DFT results

Formula	Symmetry	System	Theory	Remark	Result
monoclinic Sc3Sb2Te	C2/m	-	r²SCAN	-	formation energy -1.23 eV/atom
orthorhombic MoI3	Pmmn	-	PBEsol+DMFT	-	largest lasting moment of a d shell in the paramagnet 2.200 μB; largest instantaneous moment of a d shell 2.593 μB
rhombohedral FeLa2MgSe6	R-3	-	MACE-MPA-0 (machine-learned potential)	-	volume 23.9 Å³/atom
tetragonal Mo4VTa5(1 1 0) slab	P4/mmm	film 4.5 angstroms in thickness	r²SCAN	-	surface energy 2.84 J/m2
monoclinic Nb4TaSe2S2(0 0 1) slab	C2/m	film 13.9 angstroms in thickness	HSE	-	density of states within about 0.2 eV of the Fermi level 0.339 states/eV per atom
SrPtAgGa2	P4/nmm	(100) surface, 8.8 Å film	HSE	doubtful	density of states within about 0.2 eV of the Fermi level 0.464 states/eV per atom
tetragonal BiTb2O2(1 0 1) slab	I4/mmm	film 3.7 angstroms in thickness	r²SCAN	-	surface energy 0.78 J/m2
orthorhombic ordered ZnSn0.5Si0.5N2	Pmn21	Ge atom occupying a Si lattice site, on 1 of 4 sublattice sites	optB86b-vdW	doubtful: it includes the strain energy of another functional's geometry	substitution energy 2.57 eV
hexagonal RuNbZrC	P-6m2	W atom occupying a Nb lattice site, on 1 of 8 sublattice sites	r²SCAN	-	lattice constant a 3.136 Å; lattice constant c 13.66 Å; mean distance from the doped site to its 3 nearest neighbours 2.111 Å; change in volume per atom -0.472 %
monoclinic Cu3SbTeS3	Cm	-	LDA	doubtful: it includes the strain energy of another functional's geometry	energy of mixing from Cu3SbS4 and Cu3SbTe4 in the I-42m structure 20.91 meV/atom
trigonal Ag3MgCa2	P-3m1	-	vdW-DF2	-	density of states within about 0.4 eV of the Fermi level 0.530 states/eV per atom
trigonal Mg6Ba2Ge3	P31m	neutral N interstitial, 33-atom supercell, elemental reference states	GGA-PBEsol	-	formation energy -1.13 eV